r2SCAN + spin-orbit coupling run on Pt₄FeNb (C2/m) finished: magnetic anisotropy constant = 2.63 MJ/m³, magnetic anisotropy energy = 1.5 meV per magnetic atom, magnetic anisotropy field = 16 T, magnetic hardness parameter = 4.42, bound on the energy product = 34 kJ/m³, spin magnetisation = 0.41 T